Computed values

Zr2Ga (space group I4/mcm), spin-orbit: if heavy; DFT (r2SCAN); r2SCAN electron-phonon resistivity at 300 K in the lowest-resistivity direction, including any SOC correction 26.47 μΩ·cm; resistivity anisotropy ρ_max/ρ_min (r2SCAN, with any spin-orbit correction) 1.90; ρph(77 K) from Ziman's resistivity formula 6.42 μΩ·cm; d ln ρe-ph/dT at T = 300 K (r2SCAN, SOC-corrected where applicable) 0.357 % per K; r2SCAN Drude scattering time τ of electrons at 300 K, including any SOC correction 7.5 fs; ωp (r2SCAN + SOC correction, if any) 4.10 eV